Computed values

| formula | space group | case | method | remark | result |
|---|---|---|---|---|---|
| (102)-oriented tetragonal La3Ag surface | P4/mmm | outermost layer La, subsurface LaAg | DFT-r2SCAN | - | tensile surface stress τ averaged over in-plane directions 0.5 N/m |
| chalcopyrite Ga2AsP | - | vacancy on the phosphorus sublattice (V_P), growth conditions most conducive to defect formation | r2SCAN with HSE06 band edges | further charges may be stable | defect formation enthalpy with the Fermi energy at midgap 2.34 eV |